Calculated properties

HgMn3S2Te2 [R3m], on the lattice of HgZn3S2Te2 / DFT (PBEsol) / net spin moment: 1.75 μB per atom